{"formula": "Cl₆Mg₂Sn", "sg": "P3̄1m", "xc": "DD-RSH-CAM with spin-orbit coupling", "calculated energy band gap [eV]": 5.3}
{"formula": "KCrO₂ (potassium chromite)", "sg": "R3̄m", "xc": "r²SCAN+U+rVV10", "formation energy from the elements [eV/atom]": -2.2}
{"formula": "BaCuScSe₃", "sg": "Cmcm", "xc": "DFT-r2SCAN", "density ρ [g cm⁻³]": 5.53, "energy above the convex hull of competing phases [meV atom⁻¹]": -56, "atomisation energy per atom [eV/atom]": 4.66}
{"formula": "BiS₃Sb", "sg": "P2₁/m", "xc": "DFT-PBEsol", "remark": "without LO-TO splitting", "ω_max(Γ) [cm^-1]": 303}